First-principles data

- Nb at the Σ13 (31-40)[0001] symmetric tilt grain boundary in hcp Ru, one solute atom per 0.83 nm²: RPBE (remark: only its sign in r2SCAN was checked against measurements; the host has moments that may be an artifact) change in Griffith work of interfacial separation per solute atom (Rice-Wang, negative if embrittling), solute kept at the site where cleavage finds it 0.43 eV